BN (space group F-43m), Cr on B's site, charge -1, spin 2, about Cs symmetry, nucleus: B with 4 N at 1.50 to 1.58 Å, 2.61 Å from the atom with the most spin
functional: DD-PBE0 on HSE06 geometries
isotropic ¹¹B hyperfine coupling constant: 4.14 MHz
¹¹B anisotropic hyperfine constant b (A∥ = a + 2b): 1.14 MHz
CQ(¹¹B): -0.52 MHz
net unpaired spin inside the atomic Voronoi polyhedron: 0.027 electrons